Computed values

Task: estimate the r2SCAN ΔSCF on r2SCAN+rVV10 geometries result for a B atom (in B2H6; bonded to 4 H) of reacted B2H6 (rearranged) on bare GaN(10-10) (coverage 1.01 per nm²) (remark: not checked against measurements; other products may be lower).
Answer: BE(B 1s) − BE(B 1s, B bonded to 4 H and B in B2H6 gas) -2.81 eV, initial-state contribution to the B 1s core-level shift relative to B bonded to 4 H and B in gas-phase B2H6 -0.29 eV and B 1s final-state shift vs. B with 4 H and one B as nearest neighbors in B2H6 vapor -2.52 eV

Q: What does HSE06 ΔSCF on r2SCAN+rVV10 geometries give for a B atom (bonded to 4 H, and to Si of the surface) of intact adsorbed BH3 on hydrogen-passivated Si0.5Ge0.5(100)-2×1 surface (one H on each dimer atom) (coverage 0.82 per nm²) (remark: not checked against measurements; one random arrangement of the alloy)?
A: The B 1s binding energy shift relative to B bonded to 3 H in gas-phase BH3 is -4.89 eV.